Calculated properties

At the CCSD(T) with measured sublimation enthalpies and rev-vdW-DF2's formation energy of the solid level, the reaction NiCp(NO)(g) + 2 SiH4(g) → NiSi2(s) + 1/2 CpH(g) + 5/4 C2H4(g) + NH3(g) + H2O(g) shows a change in enthalpy on reaction, ΔH, at 298 K of -4.78 eV.
At the ωB97M-V with measured sublimation enthalpies level, the reaction Cu(hfac)(cod)(g) + 3/8 Si2H6(g) → Cu(s) + 3/4 SiH3OC(CF3)(CHC(CF3)(O))(g) + 5/8 cyclo[CH2CHCHCH2CHCHCHCH](g) + 3/8 cyclo[CHCHCHCHCHCHCHCH](g) + 3/8 C2H4(g) + 1/2 CO(g) + 3/2 HF(g) (cod: 1,5-cyclooctadiene, hfac: hexafluoroacetylacetonate) (remark: this method missed its lab check) shows a change in enthalpy on reaction, ΔH, at 298 K of 0.86 eV.
At the CCSD(T) with measured sublimation enthalpies level, the reaction MoO2(acac)2(g) + Al(CH3)3(g) → Mo(s) + Al(acac)(CH3)2(g) + 1/2 CH3C(O)CHCCH2(g) + 7/2 HCHO(g) (acac: acetylacetonate) shows a change in enthalpy on reaction, ΔH, at 298 K of 2.76 eV.
At the ωB97M(2) with measured sublimation enthalpies and rev-vdW-DF2's formation energy of the solid level, the reaction TiBr4(g) + 3 SiH3N(CH3)2(g) → TiSi(s) + 3 HN(CH3)2(g) + 2 SiBr2(g) + 3 H2(g) (remark: the same calculation in ωB97M-V missed its lab check) shows a change in enthalpy on reaction, ΔH, at 298 K of 3.58 eV.
According to CCSD(T) with measured sublimation enthalpies, the reaction Rh(hfac)(CO)2(g) + 9/4 N2H4(g) → Rh(s) + CO2(g) + 4 HCN(g) + 2 CO(g) + 1/4 N2(g) + 6 HF(g) (hfac: hexafluoroacetylacetonate) has a change in enthalpy on reaction, ΔH, at 298 K of -0.88 eV.
According to ωB97M-V with measured sublimation enthalpies, the reaction WOCl4(g) + 2 Zn(C2H5)2(g) → W(s) + 2 ZnCl2(g) + 3/2 C2H4(g) + 2 C2H6(g) + CO(g) + H2(g) (remark: this method missed its lab check) has a change in enthalpy on reaction, ΔH, at 298 K of -2.02 eV.
According to ωB97M-V with measured sublimation enthalpies and rev-vdW-DF2's formation energy of the solid, the process that consumes MoO2Cl2(g), 5 Si2Cl6(g) and 2 H2(g) to deposit MoSi2(s) and evolve 8 SiCl4(g) and 2 H2O(g) (remark: this method missed its lab check) has a change in enthalpy on reaction, ΔH, at 298 K of -5.18 eV.
According to ωB97M(2) with measured sublimation enthalpies and rev-vdW-DF2's formation energy of the solid, the reaction 8/3 Ti(CH3)Cl3(g) + 8/3 [Al(CH3)2Cl]2(g) → TiAl2(s) + 5/3 TiCl4(g) + 10/3 Al(CH3)Cl2(g) + 10 CH3(g) (remark: the same calculation in ωB97M-V missed its lab check) has a change in enthalpy on reaction, ΔH, at 298 K of 19.86 eV.
According to ωB97M-V with measured sublimation enthalpies and rev-vdW-DF2's formation energy of the solid, the reaction NiCp2(g) + 3 SiH2Cl2(g) → NiSi(s) + 2 CpH(g) + 2 SiHCl3(g) + H2(g) (remark: this method missed its lab check) has a change in enthalpy on reaction, ΔH, at 298 K of -2.03 eV.
At the ωB97M-V with measured sublimation enthalpies level, the reaction Co(iPr-amd)2(g) + Si2H6(g) → Co(s) + 2 SiH3N(C(CH3)(NCH(CH3)2))(CH(CH3)2)(g) (iPr-amd: N,N'-diisopropylacetamidinate) (remark: this method missed its lab check) shows a change in enthalpy on reaction, ΔH, at 298 K of -2.03 eV.
At the ωB97M(2) with measured sublimation enthalpies and rev-vdW-DF2's formation energy of the solid level, the reaction Ru(acac)3(g) + 7 AlH3(N(CH3)3)(g) → RuAl6(s) + AlH2(acac)(g) + 7 N(CH3)3(g) + 2 CH3CHCH2(g) + 4 CO(g) + 21/2 H2(g) (acac: acetylacetonate) (remark: the same calculation in ωB97M-V missed its lab check) shows a change in enthalpy on reaction, ΔH, at 298 K of 0.76 eV.
At the CCSD(T) with measured sublimation enthalpies and rev-vdW-DF2's formation energy of the solid level, the reaction TaH3Cp2(g) + 2 SiH3N(CH3)2(g) → TaSi2(s) + 2 CpH(g) + 2 CH3NCH2(g) + 9/2 H2(g) shows a change in enthalpy on reaction, ΔH, at 298 K of 1.98 eV.